Crystal & Space group & Theory & Result \\
\hline
Cs2GdTmS4 & P-3m1 & r2SCAN+rVV10 & electron density-of-states effective mass 0.97 m₀; effective density of states for electrons at room temperature 2.4e+19 per cm³; gap to the next-higher conduction band in the same spin channel 0.03 eV; mh* 1.4 m₀; hole DOS mass mdh 3.8 m₀; effective density of states in the valence band at room temperature 1.8e+20 per cm³ \\
Cs3NaOs2O9 & P63/mmc & r2SCAN & electron density-of-states effective mass 10 m₀; effective density of states for electrons at room temperature 8.5e+20 per cm³; gap to the next-higher conduction band in the same spin channel 0.00 eV; mh* 10 m₀; hole DOS mass mdh 9.8 m₀; effective density of states in the valence band at room temperature 7.7e+20 per cm³ \\
C6H4BF3N2Se & P-1 & r2SCAN+rVV10 & electron density-of-states effective mass 5.3 m₀; effective density of states for electrons at room temperature 3e+20 per cm³; CB1–CB2 separation 0.31 eV; mh* 5.1 m₀; hole DOS mass mdh 5.4 m₀; effective density of states in the valence band at room temperature 3.1e+20 per cm³ \\
C13H8N4O & P-1 & r2SCAN+rVV10 & electron density-of-states effective mass 3.5 m₀; effective density of states for electrons at room temperature 1.7e+20 per cm³; CB1–CB2 separation 0.10 eV; mh* 7.1 m₀; hole DOS mass mdh 7.8 m₀; effective density of states in the valence band at room temperature 5.5e+20 per cm³ \\
BiMnS2Br & C2/m & r2SCAN & electron density-of-states effective mass 0.81 m₀; effective density of states for electrons at room temperature 1.8e+19 per cm³; gap to the next-higher conduction band in the same spin channel 0.35 eV; mh* 0.98 m₀; hole DOS mass mdh 2.1 m₀; effective density of states in the valence band at room temperature 7.5e+19 per cm³ \\
C10H6Cl2N2S2 & P-1 & r2SCAN+rVV10 & electron density-of-states effective mass 1.7 m₀; effective density of states for electrons at room temperature 5.3e+19 per cm³; CB1–CB2 separation 0.36 eV; mh* 8.0 m₀; hole DOS mass mdh 6.9 m₀; effective density of states in the valence band at room temperature 4.6e+20 per cm³ \\
IrP2 & P21/c & r2SCAN & electron density-of-states effective mass 0.95 m₀; effective density of states for electrons at room temperature 2.3e+19 per cm³; CB1–CB2 separation 0.74 eV; mh* 0.39 m₀; hole DOS mass mdh 1.2 m₀; effective density of states in the valence band at room temperature 3.4e+19 per cm³ \\
ordered GaTe0.25Se0.75 & P63mc & r2SCAN+rVV10 & electron density-of-states effective mass 0.15 m₀; effective density of states for electrons at room temperature 1.4e+18 per cm³; CB1–CB2 separation 0.17 eV; mh* 0.39 m₀; hole DOS mass mdh 0.74 m₀; effective density of states in the valence band at room temperature 1.6e+19 per cm³ \\